r2SCAN+rVV10 run on amorphous SiO2 with 4.1 OH/nm², reaction [C4H10O3P]* + Ru(tmm)(CO)3 → [C4H10O3P]Ru(tmm)(CO)2* + CO (Ru(tmm)(CO)3 = tricarbonyl(trimethylenemethane)ruthenium) at a full inhibitor layer of butylphosphonic acid (bound by BuPO3H2 + OH* → PC4H10O3* + H2O; 3.4 per nm²), supercell area of 1.45 nm² (remark: an unconfirmed saddle; one patch of a glass that a learned potential made; the slab has a lower form) finished: Bader partial charge on the reacting O atom in the transition-state structure = -1.52 e, Bader partial charge on the reacting Ru atom in the transition-state structure = 0.88 e, Bader partial charge on the reacting C atom in the transition-state structure = 1.12 e